Computed values

polar orthorhombic (Pca21) HfO2 with Ba on 3.12% of the cation sites and compensating vacancies on 1.56% of the O sites ((001) film at 0% biaxial strain, one quasi-random Hf31BaO63 cell) was studied in r²SCAN+rVV10, where its effective CN of Ba equals 6.9, its mean bond length around Ba equals 2.589 Å, its effective CN of Hf equals 6.7, its mean bond length around Hf equals 2.129 Å, its effective CN of O equals 3.3 and its mean bond length around O equals 2.129 Å.
Within r²SCAN+rVV10, polar orthorhombic (Pca21) Hf0.5Zr0.5O2 with Ba on 3.12% of the cation sites and compensating vacancies on 1.56% of the O sites ((001) film at -2% biaxial strain, one quasi-random Zr16Hf15BaO63 cell) is found to have an effective CN of Ba of 6.9, a mean bond length around Ba of 2.581 Å, an effective CN of Hf of 6.7, a mean bond length around Hf of 2.114 Å, an effective CN of Zr of 6.6 and a mean bond length around Zr of 2.129 Å.
Within r²SCAN+rVV10, t-ZrO2:Ba (P42/nmc) with 6.25% Ba on the cation sublattice and 3.12% charge-compensating V_O on the O sublattice (epitaxially strained to the (001) plane of the polar phase at -2% biaxial strain, in its own lowest-energy orientation, single Zr30Ba2O62 SQS) (remark: the tetragonal cell is distorted, and is tetragonal only on average) is found to have an effective CN of Ba of 8.3, a mean bond length around Ba of 2.650 Å, an effective CN of Zr of 6.5, a mean bond length around Zr of 2.134 Å, an effective CN of O of 3.2 and a mean bond length around O of 2.139 Å.
antipolar o-ZrO2 (Pbca) with 3.12% Ba cation substitution compensated by 1.56% vacancies on the O sublattice (epitaxially strained to the (111) plane of the polar phase at 0% biaxial strain, in its own lowest-energy orientation, single Zr31BaO63 SQS) was studied in r²SCAN+rVV10, where its effective CN of Ba equals 7.2, its mean bond length around Ba equals 2.619 Å, its effective CN of Zr equals 6.7, its mean bond length around Zr equals 2.148 Å, its effective CN of O equals 3.3 and its mean bond length around O equals 2.147 Å.